Computed values

formula	space group	system	theory	remark	result
hexagonal YZnGe	No. 194	p-type carriers	r²SCAN + SOC	The undoped crystal's own electrons and holes change the coefficient by 10 μV/K or more up to 10²¹ per cm³ at 300 K, up to 10²¹ at 600 K and up to 10²¹ at 900 K, and the second set's often at heavier doping and lower temperature too. Those values, of which some even have their sign reversed, hang on the overlap, and on giving electrons and holes the same relaxation time. r2SCAN can close a real gap. HSE06 gives these bands no gap	Seebeck coefficient (1e+20 cm⁻³ doping, 900 K) -19 uV/K
B2S3	P21/c	electrons	r²SCAN + SOC	-	Seebeck coefficient (1e+18 cm⁻³ doping, 900 K) -635 uV/K; Seebeck coefficient (1e+19 cm⁻³ doping, 900 K) -437 uV/K; Seebeck coefficient (1e+20 cm⁻³ doping, 900 K) -241 uV/K; Seebeck coefficient (1e+21 cm⁻³ doping, 900 K) -70 uV/K
Lu2Si2O7	P43212	electrons	r²SCAN + SOC	-	Seebeck coefficient (1e+21 cm⁻³ doping, 900 K) -70 uV/K
AuAsTeO6	P-31c	electrons	r²SCAN + SOC	The undoped crystal's own electrons and holes change the coefficient by 10 μV/K or more up to 10²⁰ per cm³ at 300 K, up to 10²⁰ at 600 K and up to 10²⁰ at 900 K, and the second set's often at heavier doping and lower temperature too. Those values, of which some even have their sign reversed, hang on the overlap, and on giving electrons and holes the same relaxation time. r2SCAN can close a real gap	Seebeck coefficient (1e+18 cm⁻³ doping, 900 K) -3 uV/K; Seebeck coefficient (1e+19 cm⁻³ doping, 900 K) -3 uV/K; Seebeck coefficient (1e+20 cm⁻³ doping, 900 K) -9 uV/K
trigonal CaMg5Bi4	No. 164	p-type carriers	HSE06 + SOC	-	Seebeck coefficient (1e+20 cm⁻³ doping, 900 K) 32 uV/K
hexagonal MoNiP2	No. 194	p-type carriers	HSE06 + SOC	-	Seebeck coefficient (1e+18 cm⁻³ doping, 900 K) -3 uV/K; Seebeck coefficient (1e+19 cm⁻³ doping, 900 K) -3 uV/K
tetragonal Cu2AuSbS4	No. 121	p-type carriers	HSE06 + SOC	-	Seebeck coefficient (1e+18 cm⁻³ doping, 900 K) -71 uV/K; Seebeck coefficient (1e+19 cm⁻³ doping, 900 K) 177 uV/K; Seebeck coefficient (1e+20 cm⁻³ doping, 900 K) 310 uV/K; Seebeck coefficient (1e+21 cm⁻³ doping, 900 K) 150 uV/K
Bi4As2S3	P-3m1	holes	HSE06 + SOC	-	Seebeck coefficient (1e+18 cm⁻³ doping, 900 K) 32 uV/K; Seebeck coefficient (1e+19 cm⁻³ doping, 900 K) 51 uV/K; Seebeck coefficient (1e+21 cm⁻³ doping, 900 K) 134 uV/K